DFT results

Q: What does PBE0-D3(BJ)//ωB97X-D3(BJ) give for the gas-phase dissociative electron attachment e⁻ + AlMe2(dmae) → AlMe2⁻ + dmae (dmae: 2-dimethylaminoethoxo) (remark: not checked against measurements)?
A: The thermochemical threshold energy at 0 K is 4.75 eV.

Task: estimate the ωB97M-V//ωB97X-D3(BJ) result for the electron-induced cleavage of a free MgH(OH) molecule into neutral MgH, the OH⁺ fragment ion and 2 outgoing electrons (remark: not checked against measurements).
Answer: thermochemical threshold energy at 0 K 17.75 eV

Q: What does B2GP-PLYP-D3(BJ)//ωB97X-D3(BJ) give for the electron-induced cleavage of a free Ru(C2H4)(CO)4 molecule into neutral Ru(C2H4)(CO)3, the CO⁺ fragment ion and 2 outgoing electrons (remark: not checked against measurements)?
A: The thermochemical threshold energy at 0 K is 15.50 eV.

Q: What does B2GP-PLYP-D3(BJ)//ωB97X-D3(BJ) give for the gas-phase dissociative electron attachment e⁻ + GaH2(OH2) → GaH(OH2)⁻ (as loosely held pieces) + H (remark: not checked against measurements)?
A: The thermochemical threshold energy at 0 K is 1.51 eV.

Q: What does B2GP-PLYP-D3(BJ)//ωB97X-D3(BJ) give for the gas-phase dissociative electron attachment e⁻ + ReO2Br → ReO2 + Br⁻ (remark: not checked against measurements)?
A: The thermochemical threshold energy at 0 K is 1.15 eV.

Q: What does PBE0-D3(BJ)//ωB97X-D3(BJ) give for F⁻ formation from gaseous GeFI2 by electron-induced ion-pair dissociation, leaving GeI2⁺ (remark: not checked against measurements)?
A: The thermochemical threshold energy at 0 K is 9.04 eV.

Q: What does r2SCAN-D4//ωB97X-D3(BJ) give for the gas-phase dissociative electron attachment e⁻ + TaCl5(thf) → TaCl4(thf)⁻ + Cl (thf: tetrahydrofuran) (remark: not checked against measurements)?
A: The thermochemical threshold energy at 0 K is 2.61 eV.

Task: estimate the PBE0-D3(BJ)//ωB97X-D3(BJ) result for the gas-phase dissociative ionization e⁻ + Al(NEtMe)2 → Al(NEtMe) + NEtMe⁺ (rearranged) + 2 e⁻ (remark: not checked against measurements).
Answer: thermochemical threshold energy at 0 K 7.23 eV

Q: What does ωB97M-V//ωB97X-D3(BJ) give for the gas-phase dissociative electron attachment e⁻ + Si(NMe2) → Si⁻ + NMe2 (remark: not checked against measurements)?
A: The thermochemical threshold energy at 0 K is 2.66 eV.

Q: What does ωB97M-V//ωB97X-D3(BJ) give for the AlH⁺ + NH2⁻ channel in the electron-impact ion-pair dissociation of gas-phase AlH(NH2) (remark: not checked against measurements)?
A: The thermochemical threshold energy at 0 K is 10.45 eV.

Task: estimate the CCSD(T)//ωB97X-D3(BJ) result for Pd⁻ production from gas-phase PdBr by electron attachment with Br atom loss (remark: not checked against measurements; includes a large, rough spin-orbit shift).
Answer: thermochemical threshold energy at 0 K 1.87 eV

Q: What does CCSD(T)//ωB97X-D3(BJ) give for the gas-phase ion-pair formation e⁻ + GaEt2Cl → GaEt2⁺ + Cl⁻ + e⁻ (remark: not checked against measurements)?
A: The thermochemical threshold energy at 0 K is 7.03 eV.